{"compound": "3C-SiC/a-Si0.9B0.1O1.95 interface", "method": "dielectric-dependent PBE0", "remark": "a learned potential made the glass; this method failed its lab check", "calculated insulator bandgap Eg [eV]": 10.020}
{"compound": "amorphous Zr0.9Zn0.1O1.9 on GaN", "method": "dielectric-dependent PBE0", "remark": "a learned potential made the glass", "calculated insulator bandgap Eg [eV]": 5.538}
{"compound": "SiGe3/a-Be0.6P0.4O1.6 interface", "method": "dielectric-dependent PBE0", "remark": "a learned potential made the glass; this method failed its lab check", "calculated insulator bandgap Eg [eV]": 9.491}
{"compound": "4H-SiC/a-SiO1.71N0.19 interface", "method": "dielectric-dependent PBE0", "remark": "a learned potential made the glass", "calculated insulator bandgap Eg [eV]": 8.546}
{"compound": "amorphous Hf0.8Ga0.2O1.9 on InAlAs2", "method": "dielectric-dependent PBE0", "remark": "a learned potential made the glass; this method failed its lab check", "calculated insulator bandgap Eg [eV]": 5.718}
{"compound": "InGaP2/a-B0.5Ga0.5O1.29N0.14 interface", "method": "dielectric-dependent PBE0", "remark": "a learned potential made the glass; this method failed its lab check", "calculated insulator bandgap Eg [eV]": 6.318}
{"compound": "InGaP2/a-Ca0.7Nb0.3O1.45 interface", "method": "dielectric-dependent PBE0", "remark": "a learned potential made the glass; this method failed its lab check", "calculated insulator bandgap Eg [eV]": 5.904}
{"compound": "amorphous Dy0.8Zr0.2O1.6 on 4H-SiC", "method": "dielectric-dependent PBE0", "remark": "a learned potential made the glass; 4f levels left out", "calculated insulator bandgap Eg [eV]": 5.864}
{"compound": "GaN/a-La0.5Si0.5O1.07N0.46 interface", "method": "dielectric-dependent PBE0", "remark": "a learned potential made the glass", "calculated insulator bandgap Eg [eV]": 4.966}
{"compound": "amorphous Ba0.7Hf0.3O0.79N0.34 on 4H-SiC", "method": "dielectric-dependent PBE0", "remark": "a learned potential made the glass", "calculated insulator bandgap Eg [eV]": 3.173}
{"compound": "Ge/a-AlTaO4 interface", "method": "dielectric-dependent PBE0", "remark": "a learned potential made the glass; this method failed its lab check", "calculated insulator bandgap Eg [eV]": 6.361}
{"compound": "4H-SiC/a-PO2.14N0.24 interface", "method": "dielectric-dependent PBE0", "remark": "a learned potential made the glass", "calculated insulator bandgap Eg [eV]": 8.677}
{"compound": "1L WS2/a-Ga0.8Ta0.2O1.7 interface", "method": "dielectric-dependent PBE0", "remark": "a learned potential made the glass; this method failed its lab check", "calculated insulator bandgap Eg [eV]": 5.476}
{"compound": "GaN/a-LaYO3 interface", "method": "dielectric-dependent PBE0", "remark": "a learned potential made the glass", "calculated insulator bandgap Eg [eV]": 5.386}
{"compound": "4H-SiC/a-Al0.7Ga0.3O1.29N0.14 interface", "method": "dielectric-dependent PBE0", "remark": "a learned potential made the glass", "calculated insulator bandgap Eg [eV]": 5.508}
{"compound": "1L WSe2/a-Zr0.7Si0.3O2 interface", "method": "dielectric-dependent PBE0", "remark": "a learned potential made the glass; this method failed its lab check", "calculated insulator bandgap Eg [eV]": 6.225}